DFT results

formula	functional	remark	result
O adsorbed on monolayer Al on V(110) under -0.6% strain	r²SCAN (VASP, free layers: 2, layers: 4)	-	E_ads(O) at 1/4 ML -4.25 eV; differential adsorption energy of oxygen on going from 1/4 to 1/2 monolayer -4.23 eV; differential O chemisorption energy (1/2 → 1 ML) -4.69 eV; ΔΦ at 1/4 ML 0.52 eV; O–surface stretching frequency at 1/4 ML 453 1/cm
O/Al/Pd/Al(111) at +2% strain	r²SCAN (VASP)	-	E_ads(O) at 1/4 ML -4.79 eV; differential adsorption energy of oxygen on going from 1/4 to 1/2 monolayer -5.00 eV; differential O chemisorption energy (1/2 → 1 ML) -5.79 eV; ΔΦ at 1/4 ML 0.11 eV; O–surface stretching frequency at 1/4 ML 437 1/cm
oxygen on Hf(0001)	PET-MAD (a learned potential)	-	E_ads(O) at 1/4 ML -7.40 eV; differential adsorption energy of oxygen on going from 1/4 to 1/2 monolayer -7.01 eV; differential O chemisorption energy (1/2 → 1 ML) -6.52 eV; O–surface stretching frequency at 1/4 ML 468 1/cm
O/Pd(111) at +1.5% strain	HSE06 (our DFT code, free layers: 2, k points: 12, layers: 6)	-	E_ads(O) at 1/4 ML -1.35 eV; differential adsorption energy of oxygen on going from 1/4 to 1/2 monolayer -0.62 eV; differential O chemisorption energy (1/2 → 1 ML) 1.08 eV; ΔΦ at 1/4 ML 0.59 eV
oxygen on Ac(111) at -4.8% strain	the mean of r²SCAN and BEEF-vdW	the structure didn't stay intact	E_ads(O) at 1/4 ML -5.27 eV; differential adsorption energy of oxygen on going from 1/4 to 1/2 monolayer -5.33 eV; ΔΦ at 1/4 ML 0.16 eV; O–surface stretching frequency at 1/4 ML 291 1/cm; swap energy of the two topmost layers of the oxygen-covered surface 0.00 eV atom⁻¹
iridium (111) surface with adsorbed O atoms	PET-MAD (a learned potential)	-	E_ads(O) at 1/4 ML -2.75 eV; differential adsorption energy of oxygen on going from 1/4 to 1/2 monolayer -2.39 eV; differential O chemisorption energy (1/2 → 1 ML) -1.14 eV; O–surface stretching frequency at 1/4 ML 480 1/cm
O/Cu(111) at +5% strain	the mean of r²SCAN and BEEF-vdW	-	E_ads(O) at 1/4 ML -1.78 eV; differential adsorption energy of oxygen on going from 1/4 to 1/2 monolayer -0.657 eV; differential O chemisorption energy (1/2 → 1 ML) 0.755 eV; ΔΦ at 1/4 ML 1 eV; swap energy of the two topmost layers of the oxygen-covered surface 0.00 eV atom⁻¹
oxygen on a monolayer of Pd on Ir(111)	the mean of r²SCAN and BEEF-vdW	-	E_ads(O) at 1/4 ML -1.03 eV; differential adsorption energy of oxygen on going from 1/4 to 1/2 monolayer -0.335 eV; ΔΦ at 1/4 ML 0.84 eV; O–surface stretching frequency at 1/4 ML 460 1/cm; swap energy of the two topmost layers of the oxygen-covered surface 0.035 eV atom⁻¹